Simulation summary

Crystal; Space group; Case; Method; Net magnetic moment [μB/atom]
FePt4Ni4; I4/mmm, tetragonal; -; DFT (PBEsol); 0.76
NiPd2Zn; Fm-3m, cubic; in the unit cell of NiAu2Zn; WC; 0.16
NiPt5Fe2; I4/mmm, tetragonal; -; HISS; 1.28
Li3RhO4; Cmmm, orthorhombic; (010)-plane biaxial strain: +2%, cell clamped out of plane; TASK; 0.00
NiCuZnAl; F-43m, cubic; in the unit cell of PdCuZnAl; DFT-LDA; 0.00
Rb2MnI5Br; I4mm; -; PBEsol+U; 0.35
VPd7; Fm-3m, cubic; -; DFT (PBEsol); 0.14
TiAu2; I4/mmm, tetragonal; +1.2% (100) biaxial strain; HSE06 hybrid DFT; 0.27
SnVSe2Te2; P3m1, trigonal; -; rVV10; 0.16
AlB2-type CrB2; P6/mmm; -; HISS; 0.80
Cs2MnCl5Br; I4mm, tetragonal; -; optB88-vdW; 0.33
WCo2; Fd-3m, cubic; in the unit cell of TaCo2; DFT-LDA; 0.08